At the GGA-PBEsol level, Bi$_{5}$SbO$_{8}$S (space group P1, No. 1) (remark: doubtful: the cell and its end members may not have kept one structure) shows an energy of mixing from Bi6O8S and Sb6O8S in the R-3 structure of 0.699 meV/atom.